Simulation summary

## CdSnS3 [R3m], sheet, 3 layers
PBE+D3(BJ) results
⟨d_NN⟩: 2.567 Å
thickness between the outermost atoms: 23.23 Å
mean interlayer spacing ⟨d⟩: 8.532 Å

## rhombohedral antimony (11-20) surface [R-3m, No. 166], slab thickness = 4.4 Å
DFT-PBE results
⟨d_NN⟩: 2.893 Å
film thickness (nucleus to nucleus): 1.801 Å
shortest interatomic distance: 2.893 Å

## monoclinic NbWS4 [Cm, No. 8], 2D sheet, 1L
r2SCAN+D3(BJ) results
⟨d_NN⟩: 2.419 Å
thickness between the outermost atoms: 3.124 Å
cell parameter a: 3.263 Å
b-axis length: 5.664 Å

## orthorhombic Ti2NbN3 (010) surface [Immm, No. 71], slab thickness = 4.3 Å
DFT-PBE results
⟨d_NN⟩: 2.107 Å
film thickness (nucleus to nucleus): 2.304 Å
shortest interatomic distance: 2.100 Å

## hexagonal MoGe (10-10) surface [P6/mmm, No. 191], slab thickness = 15.6 Å
DFT-PBE results
⟨d_NN⟩: 2.629 Å
film thickness (nucleus to nucleus): 14.04 Å
shortest interatomic distance: 2.538 Å

## rhombohedral Zn5Se4Te (11-20) surface [R3m, No. 160], slab thickness = 6.0 Å
DFT (LDA) results
⟨d_NN⟩: 2.392 Å
film thickness (nucleus to nucleus): 4.707 Å
shortest interatomic distance: 2.353 Å

## hexagonal Cs6O2ICl (11-20) surface [P-6m2, No. 187], slab thickness = 16.2 Å
DFT-PBE results
⟨d_NN⟩: 3.007 Å
film thickness (nucleus to nucleus): 15.74 Å
shortest interatomic distance: 2.743 Å

## NbMo5, (100) thin film, slab thickness ca. 8 Å, Miller indices {111} in the underlying cubic lattice, Re substitution at the outermost Mo positions
DFT-PBE results
⟨d_NN⟩: 2.569 Å
thickness between the outermost atoms: 6.722 Å
nearest-neighbor distance between a substituted site and the rest of the film: 2.414 Å

## orthorhombic NiAl2 (001) surface [Immm, No. 71], slab thickness = 8.0 Å
DFT-PBE results
⟨d_NN⟩: 2.570 Å
film thickness (nucleus to nucleus): 6.749 Å
shortest interatomic distance: 2.552 Å

## monoclinic Nb2Mo3 (100) surface [C2/m, No. 12], slab thickness = 13.1 Å
DFT-PBE results
⟨d_NN⟩: 2.652 Å
film thickness (nucleus to nucleus): 11.38 Å
shortest interatomic distance: 2.543 Å

## cubic YPdGe (110) surface [F-43m, No. 216], slab thickness = 6.8 Å
DFT-PBE results
⟨d_NN⟩: 2.656 Å
film thickness (nucleus to nucleus): 4.535 Å
shortest interatomic distance: 2.614 Å

## tetragonal KZn2Ga2 (100) surface [P4/nmm, No. 129], slab thickness = 4.4 Å
DFT-PBE results
⟨d_NN⟩: 2.716 Å
film thickness (nucleus to nucleus): 3.315 Å
shortest interatomic distance: 2.503 Å

## C49-titanium disilicide (001) surface, slab thickness = 5.3 Å
DFT-PBEsol results
⟨d_NN⟩: 2.480 Å
film thickness (nucleus to nucleus): 3.754 Å
shortest interatomic distance: 2.377 Å

## orthorhombic In2NCl [Pmn2_1, No. 31], 2D sheet, 1L
PBE+D3(BJ) results
⟨d_NN⟩: 2.198 Å
thickness between the outermost atoms: 5.684 Å
cell parameter a: 3.607 Å
b-axis length: 11.00 Å

## L12 ScIr3 (111) surface [Pm-3m, No. 221], slab thickness = 4.5 Å
DFT-PBEsol results
⟨d_NN⟩: 2.645 Å
film thickness (nucleus to nucleus): 2.720 Å
shortest interatomic distance: 2.600 Å

## trigonal Pb3S2Se (10-10) surface [P-3m1, No. 164], slab thickness = 7.3 Å
DFT-PBEsol results
⟨d_NN⟩: 2.730 Å
film thickness (nucleus to nucleus): 6.121 Å
shortest interatomic distance: 2.687 Å

## zinc blende cadmium(II) oxide (110) surface, slab thickness = 14.6 Å
DFT-PBE results
⟨d_NN⟩: 2.181 Å
film thickness (nucleus to nucleus): 12.71 Å
shortest interatomic distance: 2.091 Å

## trigonal AuCuSn2 (10-10) surface [P-3m1, No. 164], slab thickness = 7.3 Å
DFT-PBEsol results
⟨d_NN⟩: 2.630 Å
film thickness (nucleus to nucleus): 5.613 Å
shortest interatomic distance: 2.612 Å

## cubic ScGaN2 (001) surface [Fd-3m, No. 227], slab thickness = 10.9 Å
DFT-PBEsol results
⟨d_NN⟩: 2.132 Å
film thickness (nucleus to nucleus): 8.768 Å
shortest interatomic distance: 2.067 Å

## tetragonal YTiSi (100) surface [P4/nmm, No. 129], slab thickness = 8.1 Å
DFT-PBE results
⟨d_NN⟩: 2.717 Å
film thickness (nucleus to nucleus): 6.018 Å
shortest interatomic distance: 2.597 Å

## hexagonal TaPbS2 (11-20) surface [P6_3/mmc, No. 194], slab thickness = 6.6 Å
DFT (LDA) results
⟨d_NN⟩: 2.485 Å
film thickness (nucleus to nucleus): 4.960 Å
shortest interatomic distance: 2.327 Å

## orthorhombic CsRbPt3S4 (110) surface [Fmm2, No. 42], slab thickness = 5.5 Å
DFT-PBEsol results
⟨d_NN⟩: 2.495 Å
film thickness (nucleus to nucleus): 5.741 Å
shortest interatomic distance: 2.213 Å

## B1 table salt (110) surface, slab thickness = 4.0 Å
DFT-PBEsol results
⟨d_NN⟩: 2.636 Å
film thickness (nucleus to nucleus): 2.054 Å
shortest interatomic distance: 2.636 Å

## orthorhombic CoPtNi (010) surface [Imm2, No. 44], slab thickness = 5.4 Å
DFT-PBEsol results
⟨d_NN⟩: 2.479 Å
film thickness (nucleus to nucleus): 3.592 Å
shortest interatomic distance: 2.459 Å

## Ag2NiSn, (100) film, about 9 Å thick (on the ordered crystal's own axes), with Cu for the outermost Ni
DFT-PBEsol results
⟨d_NN⟩: 2.758 Å
thickness between the outermost atoms: 7.141 Å
nearest-neighbor distance between a substituted site and the rest of the film: 2.720 Å

## trigonal Hf2N2Se (10-11) surface [P-3m1, No. 164], slab thickness = 8.4 Å
DFT-r2SCAN results
⟨d_NN⟩: 2.188 Å
film thickness (nucleus to nucleus): 7.125 Å
shortest interatomic distance: 1.961 Å

## rock salt hafnium mononitride (001) surface [Fm-3m, No. 225], slab thickness = 11.2 Å
DFT-PBEsol results
⟨d_NN⟩: 2.203 Å
film thickness (nucleus to nucleus): 9.139 Å
shortest interatomic distance: 2.139 Å

## tetragonal CsRbCl2 (110) surface [P4/mmm, No. 123], slab thickness = 13.5 Å
DFT-PBEsol results
⟨d_NN⟩: 3.301 Å
film thickness (nucleus to nucleus): 10.32 Å
shortest interatomic distance: 3.233 Å

## trigonal Ga2AlP2As (11-20) surface [P3m1, No. 156], slab thickness = 4.0 Å
DFT-PBE results
⟨d_NN⟩: 2.332 Å
film thickness (nucleus to nucleus): 2.653 Å
shortest interatomic distance: 2.302 Å

## Na5Cl3Br2 [C2/m], (100) surface, 4.5 Å film
DFT-PBEsol results
⟨d_NN⟩: 2.700 Å
film thickness (nucleus to nucleus): 4.423 Å
shortest interatomic distance: 2.630 Å

## monoclinic HfSSe [Cm, No. 8], 2D sheet, number of layers: 2
PBE+D3(BJ) results
⟨d_NN⟩: 2.576 Å
thickness between the outermost atoms: 9.229 Å
mean interlayer spacing ⟨d⟩: 5.984 Å

## SiGeO4 [Cmmm], (010) surface, 6.2 Å film
DFT-PBE results
⟨d_NN⟩: 1.801 Å
film thickness (nucleus to nucleus): 5.655 Å
shortest interatomic distance: 1.705 Å